1. H$_{2}$ adsorbed at the a-Si$_{3}$N$_{4}$ surface with 4.3 nm⁻² NH$_{2}$ and 4.3 nm⁻² NH, molecular adsorption, coverage 0.86 nm⁻²: r²SCAN+rVV10 (remark: one small patch, and a learned potential made the glass; the surface is metastable, as it has a lower form) net Bader charge on the adsorbate -0.01 e, vacuum level shift on adsorption 0.06 eV
2. SnLa (Cmcm), r2SCAN-optimized geometry with lattice parameters c < a < b: PBEsol + Boltzmann transport with a constant relaxation time (remark: the same calculation in r2SCAN missed its lab check on Hall coefficients for a constant mean free path; so anisotropic that a polycrystal's value can lie far from the mean) ordinary weak-field Hall coefficient at 295 K (negative if electron-like) (field along a) 0.860 ×10⁻¹⁰ m³/C, ordinary weak-field Hall coefficient at 295 K (negative if electron-like) (field along b) 10.4 ×10⁻¹⁰ m³/C, ordinary weak-field Hall coefficient at 295 K (negative if electron-like) (field along c) 4.48 ×10⁻¹⁰ m³/C, ordinary weak-field Hall coefficient at 295 K (negative if electron-like) (averaged over directions) 5.24 ×10⁻¹⁰ m³/C
3. an extra Al atom in organosilicate glass (SiCOH) with two methyl groups to three Si, charge +1, mean over cells' lowest sites: r2SCAN (remark: the glass is a bond-switching model) Bader charge of Al 2.46 e, net spin moment 0 μB
4. orthorhombic Pca2₁ HfO$_{2}$, (011) film, -3% biaxial strain, single domain, axis 1 = long axis, axis 3 ∥ P (fluorite reference): LDA (remark: not checked against measurements) piezoelectric constant d33,f of a clamped film (along its normal) -0.45 pm/V
5. gas-phase reaction CrO2Cl2 + H2O → CrO2Cl(OH) + HCl: ωB97M-V//PBE0-D3(BJ) (remark: not checked against measurements; the barrier from the reactants' complex may be much higher) activation enthalpy at 298 K (one step, from separated reactants) 80.0 kJ/mol, Gibbs energy of activation at 298 K and 1 bar (one step, from separated reactants) 122 kJ/mol, Gibbs energy of activation at 500 K and 1 bar (one step, from separated reactants) 152 kJ/mol, Gibbs energy of activation at 700 K and 1 bar (one step, from separated reactants) 181 kJ/mol
6. the aqueous cleavage of the Si-F bond of Si(OH)3-F by water (helped by NH4⁺), 3 further explicit waters, etchant at 1 mol/L, associative path: ωB97M-V/SMD//B3LYP-D4 (remark: this method missed its lab check; the change with temperature is unreliable) Gibbs energy barrier at 80 °C (largest rise from the reactants or any minimum reached first) 87.7 kJ/mol, log10 of the Eyring rate per bond in s⁻¹ (80 °C, 1 mol/L of etchant) -0.1
7. gas-phase reaction Si(nPr)(NMe2)3 → SiH(NMe2)3 + propene: PBE0-D3(BJ) (remark: not checked against measurements) activation enthalpy at 298 K (one step) 330.5 kJ/mol, activation entropy at 298 K and 1 bar (one step) -21 J/(mol K)
8. carbon (Fd$\bar{3}$m), Zr substituting for C at the (111) coherent twin boundary, q = 0: PBEsol on r²SCAN geometries (remark: not checked against measurements; a lower structure may be missing) segregation energy (on the site nearest the fault plane, negative if bound) -0.037 eV, segregation energy (on the lowest site near the fault, negative if bound) -0.458 eV
9. gaseous Ru(OAc)3, name: tris(acetato)ruthenium: binary-encounter-Bethe (BEB) theory on Hartree-Fock orbitals with an ωB97M-V threshold (remark: not checked against measurements; its ionization threshold is unsure; Hartree-Fock's electronic state may differ from DFT's) electron-impact ionization rate coefficient (Maxwellian electrons, kT = 2 eV) 3e-16 m³/s, electron-impact ionization rate coefficient (Maxwellian electrons, kT = 3 eV) 2.7e-15 m³/s, electron-impact ionization rate coefficient (Maxwellian electrons, kT = 5 eV) 2.1e-14 m³/s, electron-impact ionization rate coefficient (Maxwellian electrons, kT = 10 eV) 1.3e-13 m³/s
10. gaseous Zr2(NMe2)8 in the saturated vapor over solid Zr2(NMe2)8, molecular crystal, space group C2/c, Z = 2 in the primitive cell, hypothetical structure based on the Hf analogue: rev-vdW-DF2 (remark: this method missed its lab check on differences between like compounds; melting and decomposition are ignored; this method overstates metal-organics' vapor pressures, on average over tenfold; a very soft mode may overstate the entropy and pressure; this functional's sublimation energies depend on the pseudopotentials) mole fraction (at the temperature where the vapor pressure is 1 Torr) 1.5e-10
11. amorphous HfAl2O5, reaction Al-O + H2O → Al-OH + H-O of one molecule with one Al-O bond, at one 1.73 Å bond picked for a low transition state and for a low product, with the attacked Al bonded to 4 O, and the leaving O to 3 Al at angles of 116° and 125° to the bond, with the molecule beside it, before it reacts: r²SCAN+rVV10 (remark: a learned potential made the glass) distance from the attacked Al to the leaving O 1.79 Å, distance from the attacked Al to the molecule's O 1.88 Å, distance from the molecule's O to the transferred H 0.98 Å, distance from the leaving O to the transferred H 1.99 Å
12. tantalum (Im$\bar{3}$m), step running along the [001] direction on the (110) facet, unreconstructed monatomic step, vicinal (310) surface, terrace width 4.6 Å, Ta atom with coordination number 8 (cutoff 3.41 Å): PBEsol outward displacement from the bulk site (normal to the vicinal surface) -0.23 Å, mean change in its bond lengths from the bulk -3.4 %, centre of its occupied d states (relative to the Fermi level) -1.54 eV
13. gaseous Hf(CH2Ph)Cl3, name: (benzyl)trichlorohafnium: r²SCAN-D4//ωB97X-D3(BJ) (remark: not checked against measurements) vertical ionization energy 8.34 eV, adiabatic ionization energy (the cation is rearranged) 7.47 eV, vertical electron affinity 0.72 eV, adiabatic electron affinity (the anion is rearranged) 1.13 eV, anion vertical detachment energy (the anion is rearranged) 1.71 eV
14. palladium triphosphide (Im$\bar{3}$), r2SCAN-optimized geometry: LAK + Boltzmann transport with a constant mean free path (remark: the same calculation in r2SCAN missed its lab check) apparent carrier density from the size of the mean Hall coefficient at 295 K 1.18 ×10²² cm⁻³, Hall mobility at 295 K per nm of mean free path 2.04 cm²/(V s)
15. reaction Ir(EtCp)(cod)* → Ir(cod)* + (EtCp)* on Al/Ir-terminated IrAl(110), cod: 1,5-cyclooctadiene: r²SCAN+rVV10//rev-vdW-DF2 (remark: the same calculation in rev-vdW-DF2 missed its lab check; the saddle is mainly another motion than the bond's breaking) activation barrier from the adsorbed reactant 1.06 eV, energy of the transition state relative to the gas-phase reactant -0.09 eV
16. a-Al$_{2}$O$_{3}$ with a surface OH coverage of 7.2 per nm², reaction O-H* + Hf(MeCp)2Me(OMe) → O-Hf(MeCp)2(OMe)* + CH4 (Hf(MeCp)2Me(OMe) = methoxo(methyl)bis(methylcyclopentadienyl)hafnium), A = 2.22 nm² per cell: rev-vdW-DF2//r²SCAN+rVV10 (remark: r2SCAN+rVV10 missed its lab check on barriers; includes a rearrangement of the surface; one patch of a glass that a learned potential made; the slab has a lower form) activation barrier (from the adsorbed state) 0.62 eV
17. gas-phase dissociative electron attachment e⁻ + SnCp(OH) → SnCp + OH⁻: r²SCAN-D4//ωB97X-D3(BJ) (remark: not checked against measurements) thermochemical threshold energy at 0 K 2.36 eV
18. *CH$_{2}$CNCH + *O → *CHCNCH + *OH on Ir(111): harmonic transition-state theory on rev-vdW-DF2 (remark: this method missed its lab check on barriers) log10 of the forward rate constant in s⁻¹ (200 °C, per site at unit coverages) 1.9, log10 of the forward rate constant in s⁻¹ (300 °C, per site at unit coverages) 3.8, log10 of the forward rate constant in s⁻¹ (400 °C, per site at unit coverages) 5.2, log10 of the backward rate constant in s⁻¹ (300 °C, per site at unit coverages) 4.0
19. the reaction Ru(acac)2* + O* → Ru(acac)* + CH3C(O)2CHC(CH3)O* on Ru(10-15), acac: acetylacetonate: optB88-vdW//rev-vdW-DF2 (remark: the same calculation in rev-vdW-DF2 missed its lab check; a much lower path may exist) activation barrier from the separately adsorbed reactants 2.55 eV
20. gas-phase dissociative electron attachment e⁻ + BCpCl2 → BCpCl + Cl⁻: B2GP-PLYP-D3(BJ)//ωB97X-D3(BJ) (remark: not checked against measurements) thermochemical threshold energy at 0 K 1.52 eV
21. SnRhLu (P$\bar{6}$2m), r2SCAN-optimized geometry: PBEsol + Boltzmann transport with a constant relaxation time (remark: the same calculation in r2SCAN missed its lab check on Hall coefficients for a constant mean free path) ordinary weak-field Hall coefficient at 295 K (negative if electron-like) (field along a) 1.85 ×10⁻¹⁰ m³/C, ordinary weak-field Hall coefficient at 295 K (negative if electron-like) (field along c) 10.1 ×10⁻¹⁰ m³/C, ordinary weak-field Hall coefficient at 295 K (negative if electron-like) (averaged over directions) 4.60 ×10⁻¹⁰ m³/C
22. hydroxylated m-ZrO$_{2}$($\bar{1}$11) with 4.5 × 10¹⁴ bridging OH/cm², H2 adsorbed on a full inhibitor layer of acetylacetone (enol) (bound by Hacac + OH* → C5H7O2* + H2O; 3.0 per nm²), A = 1.33 nm² per cell: rev-vdW-DF2//r²SCAN+rVV10 (remark: r2SCAN+rVV10 missed its lab check on layers' densities and losses) molecular adsorption energy (negative if bound) -0.06 eV
23. polar orthorhombic HfO$_{2}$ with Si substituting for 6.25% of the cations, in-plane cell vectors of the polar phase's (001) plane scaled by -3% biaxial strain, own orientation of lowest energy, one special quasi-random Hf$_{30}$Si$_{2}$O$_{64}$ cell: PBEsol (remark: not checked against measurements) shortest edge of the pseudocubic cell 4.838 Å, middle edge of the pseudocubic cell 5.107 Å, longest edge of the pseudocubic cell 5.278 Å
24. dissociation of adsorbed CoH(PF$_{3}$)$_{2}$ into adsorbed Co(PF$_{3}$)$_{2}$ and H on the Al/Co-terminated CoAl(110) surface: rev-vdW-DF2 (remark: this method puts whole depositions too far uphill) reaction energy (each species adsorbed separately) -0.26 eV